Computed values

Ta (space group Im-3m), S trapped at a vacancy, vacancies in equilibrium, under 1 bar of S2, if no compound forms
functional: RPBE on rescaled r²SCAN geometries
remark: not checked against measurements
log10 of the sulfur solubility (atoms per host atom) at 100 °C: -2.2
log10 of the sulfur solubility (atoms per host atom) at 400 °C: -2.9
log10 of the sulfur solubility (atoms per host atom) at 800 °C: -3.1

Ti (space group P63/mmc), interstitial S, under 1 bar each of H2S and H2, if no compound forms
functional: PBEsol on rescaled r²SCAN geometries
remark: not checked against measurements; beyond the dilute limit, so only a formal value
log10 of the sulfur solubility (atoms per host atom) at 100 °C: 21.5
log10 of the sulfur solubility (atoms per host atom) at 400 °C: 10.6
log10 of the sulfur solubility (atoms per host atom) at 800 °C: 5.7

Co (space group Fm-3m), S at an interstitial site (S_{i}), ferromagnetic, under 1 bar of S2, if no compound forms
functional: RPBE
remark: not checked against measurements
log10 of the sulfur solubility (atoms per host atom) at 100 °C: -24.6
log10 of the sulfur solubility (atoms per host atom) at 400 °C: -16.0
log10 of the sulfur solubility (atoms per host atom) at 800 °C: -11.9